Crystal & Symmetry & Method & Result \\
\hline
Ca$_{2}$MgAgN & P4/mmm & r2SCAN meta-GGA & CIELAB lightness L* 60; a* (CIELAB colour) -6; CIE b* -16; chroma in the CIE L*a*b* colour space 17 \\
VCl$_{2}$F & C2/m & r2SCAN+U+rVV10 shifted to the HSE06 gap & refractive index for 589 nm light polarised parallel to the b-axis 1.80; refractive index for 589 nm light polarised at an angle of 45° to the a-axis 1.91; refractive index n for 589 nm light polarised at 29° to the c axis 2.23 \\
MoCoB & Pnma & r2SCAN meta-GGA & partial DOS of Mo 4d states at E$_{F}$ per eV and Mo atom 0.30; partial DOS of Co 3d states at E$_{F}$ per eV and Co atom 0.42; partial DOS of B 2p states at E$_{F}$ per eV and B atom 0.049 \\
Fe$_{2}$VSe$_{4}$ & Cm & r2SCAN shifted to the HSE06 gap & long-wavelength limit of the optical refractive index n$_{∞}$ 4.58; high-frequency dielectric constant ε$_{∞}$ 20.9; refractive index at 589 nm 3.42; long-wavelength birefringence 0.718; birefringence at 589 nm 0.433; direct absorption edge (α = 1 μm⁻¹) 0.78 eV \\
HfCo$_{3}$Al$_{2}$ & P$\bar{3}$m1 & r2SCAN meta-GGA & log-log slope of magnetic moment versus volume 2.37; bulk modulus −V(∂P/∂V) 163 GPa \\
La5Au3Al17 & I4mm & r2SCAN meta-GGA & width of the hyperbolic frequency range 0.00 eV; interband ε$_{2}$ averaged over 800–2500 nm 51 \\
Ti$_{3}$Ta$_{2}$Nb$_{7}$ & Immm & r2SCAN meta-GGA & worst-axis ρ$_{0λ}$ 10.2 ×10⁻¹⁶ Ω m² \\
Sc$_{2}$ZrRu & Imm2 & r2SCAN meta-GGA & partial DOS of Sc 3d states at E$_{F}$ per eV and Sc atom 0.73; partial DOS of Zr 4d states at E$_{F}$ per eV and Zr atom 0.85; partial DOS of Ru 4d states at E$_{F}$ per eV and Ru atom 0.21 \\
Mo$_{2}$IrB$_{2}$ & P4/mbm & r2SCAN meta-GGA & average Bader volume per Mo atom 12.2 Å3; average Bader volume per Ir atom 16.3 Å3; average Bader volume per B atom 7.8 Å3 \\
PtAu$_{4}$ & Cmmm & r2SCAN meta-GGA & number of electrons in occupied 5d states per Pt atom 9.2; E$_{F}$-referenced center of mass of the occupied Pt 5d partial DOS -2.43 eV; number of electrons in occupied 5d states per Au atom 9.7; E$_{F}$-referenced center of mass of the occupied Au 5d partial DOS -4.12 eV \\
Ti$_{4}$MoC$_{4}$ & I4/m & r2SCAN meta-GGA & reflectivity at 450 nm 45 %; reflectivity at 550 nm 47 %; reflectivity at 633 nm 48 %; reflectivity at 650 nm 49 % \\
Ag$_{2}$ZrIn & Fm$\bar{3}$m & r2SCAN meta-GGA & calculated electronic band gap 0.00 eV \\
Sc2Ru2Ga & Immm & r2SCAN meta-GGA & reflection dip wavelength λ$_{dip}$ 400 nm; reflectance R(λ$_{dip}$) 50 % \\
FeNi$_{4}$Cu$_{3}$ & I4/mmm & r2SCAN meta-GGA & CIELAB lightness L* 85; a* (CIELAB colour) 1; CIE b* 3; chroma in the CIE L*a*b* colour space 3 \\
PbSb$_{2}$Po$_{4}$ & R$\bar{3}$m & HSE06 hybrid DFT & calculated electronic band gap 0.00 eV \\
La$_{3}$Pd$_{4}$ & Cmcm & r2SCAN meta-GGA & width of the hyperbolic frequency range 0.00 eV; interband ε$_{2}$ averaged over 800–2500 nm 33 \\
CaHf$_{5}$N$_{6}$ & C2/m & HSE06 hybrid DFT & calculated electronic band gap 0.00 eV \\
Sc$_{4}$CoCu$_{2}$Al & R$\bar{3}$m & r2SCAN meta-GGA & number of electrons in occupied 3p states per Al atom 2.8; E$_{F}$-referenced center of mass of the occupied Al 3p partial DOS -2.20 eV \\
C$_{6}$H$_{16}$N$_{6}$NiS$_{2}$ & P$\bar{1}$ & r2SCAN+rVV10 & elastic stiffness constant C$_{44}$ 15.0 GPa; elastic stiffness constant C$_{55}$ 16.4 GPa; elastic stiffness constant C$_{66}$ 6.2 GPa; elastic stiffness constant C$_{14}$ 5.0 GPa; elastic stiffness constant C$_{15}$ -6.2 GPa; elastic stiffness constant C$_{16}$ -1.7 GPa \\
CsCoF$_{3}$ & C2/m & r2SCAN+U & elastic stiffness constant C$_{11}$ 75.4 GPa; elastic stiffness constant C$_{12}$ 32.0 GPa; elastic stiffness constant C$_{13}$ 30.2 GPa; elastic stiffness constant C$_{22}$ 75.3 GPa; elastic stiffness constant C$_{23}$ 30.4 GPa; elastic stiffness constant C$_{33}$ 97.3 GPa \\
Y$_{3}$Zn$_{3}$Al$_{8}$ & Immm & r2SCAN meta-GGA & average Bader volume per Y atom 16.6 Å3; average Bader volume per Zn atom 20.4 Å3; average Bader volume per Al atom 18.9 Å3 \\
YRu$_{2}$IrB & P4/mmm & r2SCAN meta-GGA & mean Bader charge on yttrium atoms 1.72 e; mean Bader charge on ruthenium atoms -0.32 e; mean Bader charge on iridium atoms -0.88 e; mean Bader charge on boron atoms -0.21 e \\
RhPdP & Pnma & r2SCAN meta-GGA & mean Bader charge on rhodium atoms -0.07 e; mean Bader charge on palladium atoms 0.06 e; mean Bader charge on phosphorus atoms 0.02 e \\
Zr$_{4}$CN$_{3}$ & R$\bar{3}$m & r2SCAN meta-GGA & unscreened plasma energy of the conduction electrons 6.98 eV; lowest bare plasma energy over all polarisations 5.99 eV; lowest plasmon energy ħω_pl 15.23 eV; plasmonic quality factor −ε$_{1}$/ε$_{2}$ at 633 nm 4.8; solar absorptance α$_{s}$ (opaque) 25 %; visible light transmittance of a 10 nm film 77 % \\
BaAlPaO$_{5}$ & C2/c & r2SCAN meta-GGA & mean Bader charge on barium atoms 1.62 e; mean Bader charge on aluminum atoms 2.55 e; mean Bader charge on protactinium atoms 2.99 e; mean Bader charge on oxygen atoms -1.43 e \\
CrPd$_{4}$Au & C2/m & r2SCAN meta-GGA & elastic stiffness constant C$_{11}$ 257 GPa; elastic stiffness constant C$_{12}$ 137 GPa; elastic stiffness constant C$_{13}$ 111 GPa; elastic stiffness constant C$_{22}$ 249 GPa; elastic stiffness constant C$_{23}$ 115 GPa; elastic stiffness constant C$_{33}$ 274 GPa \\
Na$_{3}$Mg$_{2}$PaTe$_{6}$ & C2/m & r2SCAN+rVV10 & average Bader volume per Na atom 10.0 Å3; average Bader volume per Mg atom 6.9 Å3; average Bader volume per Pa atom 21.9 Å3; average Bader volume per Te atom 48.1 Å3 \\
K$_{2}$GaAs$_{2}$ & P2$_{1}$/c & r2SCAN+rVV10 & effective mass of electrons 1.00 mₑ \\
NiIr$_{3}$ & Cmmm & r2SCAN meta-GGA & interband ε$_{2}$ averaged over 800–2500 nm 73 \\
TiMnNi2Ir2Al2 & P-4m2 & r2SCAN meta-GGA & reflectivity at 450 nm 50 %; reflectivity at 550 nm 54 %; reflectivity at 633 nm 55 %; reflectivity at 650 nm 55 % \\
Cs$_{2}$Ag$_{2}$CdCl$_{6}$ & R$\bar{3}$m & r2SCAN+rVV10 & energy offset between the first and second valence bands 0.00 eV \\
BaAcCrO$_{4}$ & I4mm & r2SCAN+U shifted to the HSE06 gap & ordinary-ray index of refraction at a wavelength of 589 nm 2.12; refractive index n in the crystallographic c direction at λ = 589 nm 2.17 \\